According to LDA, a neutral H interstitial in defect chalcopyrite HgIn2Te4 in I-4 (35-atom cell, from the pure elements) (remark: doubtful: it includes the strain energy of another functional's geometry) has an E_f of 1.14 eV.

According to optB88-vdW, cotunnite-type SrH2 (001) in Pnma, #62 (10.8 Å slab) has a CBM depth below vacuum of 1.50 eV.

At the PBE level, a vanadium substitutional on Cr in LaCrSb3 in Pbcm, #57 (12.5% V-doped) shows a D(E) averaged from about 0.4 eV below to about 0.4 eV above EF of 0.568 states/eV per atom, a spin polarization near the Fermi level of 19.33 %, a net spin magnetic moment per cell of 18.09 Bohr magnetons and a maximum local spin moment of 2.606 Bohr magnetons.

According to PBEsol, neutral interstitial Li in CuAlTi2O6 in R3, #146 (periodic cell with 40 atoms) has a net spin magnetic moment per cell of 1 Bohr magnetons and a maximum local spin moment of 0.163 Bohr magnetons.

At the PBEsol level, the (100) surface of Ru2CuAl in Pmn21 (4.3 Å film) shows a work function of 4.83 eV.

According to PBEsol, In2BPSb2 (11-20) in P3m1, #156 (8.4 Å slab) has a calculated smallest direct gap of 0.627 eV.

According to PBEsol, PbCdSSe (11-20) in R3m, #160 (8.3 Å slab) has a surface formation energy of 0.29 J m-2.

According to PBEsol, the (110) surface of AlRhCo2 in Pmmm (4.2 Å film) has a work function of 4.91 eV.

According to HSE06, a sheet of CdMnCl4 in C2/m, #12 (2 monolayers) has a CBM depth below vacuum of 3.40 eV.

According to PBE+D3(BJ), Na2LiGa3S3Se3 in P31m, #157 (remark: doubtful: it includes the strain energy of another functional's geometry) has a formation energy of -0.87 eV atom⁻¹.

At the PBE level, the (110) surface of Li2AgCd in F-43m (4.6 Å film) shows a work function of 3.48 eV.

At the PBEsol level, a neutral In vacancy in InGaAlP3 in Imm2 (30-atom cell, from the pure elements) shows an E_f of 3.85 eV.